Calculated properties

Ni3AuIn8 (space group Pm-3m, #221); rSCAN (remark: doubtful: it includes the strain energy of another functional's geometry); energy of mixing from AuIn2 and NiIn2 in the Fm-3m structure 6.682 meV/atom
L12 TiAl3, uniaxial strain ε = +1% along [110]; MEAM (force field); lowest optical phonon at the zone centre (negative if imaginary) 218.1 cm⁻¹
K3InCl6 (space group R-3, #148); PET-OMAD-S (machine-learned potential); formation energy -1.7 eV per atom
GaGe2Bi (space group I-42d, #122); PET-OMat-S (machine-learned potential); bulk modulus 41 GPa
CuAl (space group P4/mmm, #123); DFT (PBEsol) (remark: without LO-TO splitting); highest zone-center phonon 262 cm⁻¹
VReS3Se (space group P3m1, #156); rVV10; density of states within about 0.2 eV of the Fermi level 0.966 states/eV per atom; shear modulus (Hill average) 29.03 GPa; Young's modulus (Hill average) 73.25 GPa; elastic constant C11 120.3 GPa; elastic constant C12 19.11 GPa; elastic constant C13 27.62 GPa
Hf2VTiN4 (space group Pmm2, #25); mBEEF; magnetic moment 0.2 μB per atom
Pb2ZnSe3 (space group Cc); DD-PBE0; computed smallest direct gap 1.980 eV
AgMn2GaSe4 (space group I-42m, #121); AM05 (remark: not the ground state); magnetic moment 1.2 μB per atom
B1 ZrN, (111) in-plane biaxial strain of -2.4%; HSE06 hybrid DFT (remark: doubtful); energy relative to the unstrained cell 19.50 meV/atom
GaSe (space group Fm-3m, #225); DFT (PBEsol) (remark: without LO-TO splitting); highest zone-center phonon 107 cm⁻¹; vs experiment: GaSe (ε, P-6m2): highest zone-centre phonon 307.8 cm⁻¹ (298 K, A1' mode, Raman)
NaAgTe (space group Cmme); PET-MAD-S 1.6+D3(BJ) (machine-learned potential) (remark: without LO-TO splitting); highest zone-center phonon 208 cm⁻¹